With PBEsol, we obtain for Mo4InSe8 (F-43m) (+3% uniaxial strain along [110], other dimensions held) an average nearest-neighbour interatomic distance of 2.503 Å, a shortest center-to-vertex distance in the In coordination polyhedron of 2.557 Å and a maximum first-shell In–neighbour separation r_max of 2.558 Å.
With PBEsol, we obtain for ZnSnO3 (R32) (+1% biaxial strain in the (0001) plane) a V/N of 11.6 Å3/atom.
With MACE-MPA-0 (machine-learned potential), we obtain for Zr2S3Se (Imm2) a formation energy from the elements of -1.46 eV/atom.
Calculations on HfZr3O8 (Amm2) (-3% biaxial strain in the (001) plane) with PBEsol yield a directionally averaged hole effective mass (harmonic mean) of 1.101 m_0, a ΔE vs. the undeformed cell of 38.04 meV/atom and a mean in-plane stress (negative in compression) of -18.91 GPa.